[rev-vdW-DF2] Al(hfac) adsorbed on Al-terminated θ-CuAl2(001) precovered with 8.2 F per nm², 1.83 nm² cell, hfac: hexafluoroacetylacetonate (remark: the surface itself rearranges; may include a further rebuilding of the surface): maximum C-F bond length within the adsorbate = 1.37 Å